formula, space group, system, method, remark, highest optical phonon frequency at Γ [cm^-1]
BaAu2P4, Fddd, biaxially strained by -1% in the (010) plane, PET-MAD-S 1.6 (machine-learned potential), without LO-TO splitting, 444
LuScS2BrCl, Pmm2, -, HSE06+D3, without LO-TO splitting, 338